rev-vdW-DF2 gives the transition-state structure for P diffusing into TiSi(210) (Si/Ti termination) (axes b < c < a, 1.0 P atoms/nm², between its most stable site on the surface and that up to 2.15 Å deep) (remark: the saddle leads to a state with a displaced host atom) a vibrational frequency of P in the fixed host (lower of two modes across the path) of 351 cm⁻¹ and a vibrational frequency of P in the fixed host (higher of two modes across the path) of 373 cm⁻¹. rev-vdW-DF2 gives a subsurface P interstitial in NiAl(110) (Al/Ni termination) (P areal density 1.4 nm⁻², energetically preferred site between 2.15 and 4.3 Å deep) (remark: a host atom moved far off its site; metastable, as a structure with a displaced host atom lies lower) a vibrational frequency of P in the fixed host (lowest of three modes) of 239 cm⁻¹, a vibrational frequency of P in the fixed host (middle of three modes) of 340 cm⁻¹ and a vibrational frequency of P in the fixed host (highest of three modes) of 433 cm⁻¹. rev-vdW-DF2 gives atomic P on the Mo/Si-terminated tetragonal MoSi2(110) surface (1.9 P atoms/nm², most stable site) a vibrational frequency of P in the fixed host (lowest of three modes) of 96 cm⁻¹, a vibrational frequency of P in the fixed host (middle of three modes) of 253 cm⁻¹ and a vibrational frequency of P in the fixed host (highest of three modes) of 366 cm⁻¹.